an isolated neutral Ge–Ag atom pair (lowest state identified, atoms colliding head-on, vs. initial relative kinetic energy) was studied in scalar-relativistic ωB97M-V (remark: not checked against measurements), where its r_min at 1000 eV equals 0.632 Å and its r_min at 3000 eV equals 0.4566 Å. AlB2 [P6/mmm] (r2SCAN structure) was studied in PBEsol + Boltzmann transport with a constant mean free path (remark: the same calculation in r2SCAN missed its lab check), where its low-field ordinary Hall constant at 295 K for a field applied along the a direction (positive if hole-like) equals -1.85 ×10⁻¹⁰ m³/C, its low-field ordinary RH (295 K, H ∥ c) equals -0.039 ×10⁻¹⁰ m³/C and its directional mean of the ordinary Hall coefficient for ωcτ ≪ 1 at 295 K (RH < 0 for electrons) equals -1.25 ×10⁻¹⁰ m³/C. interstitial hydrogen in amorphous indium gallium zinc oxide (In:Ga:Zn = 5:1:6) (sample average) was studied in DD-PBE0 (remark: a learned potential made the glass; not checked against measurements; some of its traps are shallow in r2SCAN, and may ionise in a larger cell), where its +1/-1 transition level depth below the conduction band edge, from the global-minimum site of each charge state equals -0.36 eV. Within DFT-r2SCAN, a Zn atom (bonded to 4 O at 1.89 to 2.07 Å) in amorphous InGaZnO4 (cooled at 270 K/ps) (defect-free, quenched sample 2) (remark: such values missed their lab check; a learned potential made the glass) is found to have a ⁶⁷Zn C_Q of 28.7 MHz and an asymmetry ηQ of the quadrupole coupling tensor of 0.30. A Ga atom (bonded to 4 O; 2.65 Å from the defect) at an O vacancy (charge +2; the missing O was bonded to 1 In and 2 Ga; nearest metals Ga at 1.9 Å, In at 2.5 Å, Ga at 2.7 Å, In at 3.4 Å and Ga at 3.5 Å) in amorphous InGaO_x (In/Ga = 1/1) was studied in DFT-r2SCAN (remark: such values missed their lab check; a learned potential made the glass; includes a lasting rearrangement of the glass), where its C_Q(⁷¹Ga) equals -23.8 MHz and its asymmetry ηQ of the quadrupole coupling tensor equals 0.89. Within ωB97X-D3(BJ), gaseous Ga(OAc)2⁻ (singlet, rearranged, anion of: bis(acetato)gallium) is found to have a net Hirshfeld charge on the Ga atom of 0.11 e. Within DFT-PBEsol, the band of the antisymmetric N-H stretch of NH2 bonded to Si (one mode per cell) at the reacting site before the step N-MoF5* + NH3 → N-MoF4(NH2)* + HF (earlier: MoF6 binds at N-H and loses F as HF; one surface proton had also moved) on β-Si3N4(0001) functionalized with NH2 at 6.0/nm² and NH at 6.0/nm² (1.5 nm² per periodic cell) (remark: not checked against measurements) is found to have an IR intensity per cell with the field normal to the surface of 3.4 km/mol. Within rev-vdW-DF2, Hf(CH3)2(ads) → Hf(CH2)(CH3)(ads) + H(ads) on HfN(100) with mixed Hf/N termination (remark: this method missed its lab check; the program warned about an electronic state; the barrier may be too low, as DFT didn't follow the whole path) is found to have an ETS − EIS, with the adsorbed reactant as initial state of 0.72 eV.